DFT results

At the r²SCAN level, La6NiAg [I4/mmm] shows a plasma energy ħω_p of 2.68 eV, an rms Fermi velocity ⟨v_F²⟩^(1/2) of 2.65 ×10⁵ m/s, an interconnect figure of merit ρλ of 20.2 ×10⁻¹⁶ Ω m², a min. plasma freq. of 1.46 eV, a Drude plasma energy (maximum over directions) of 3.11 eV and a ρ × λ (best axis) of 15.5 ×10⁻¹⁶ Ω m².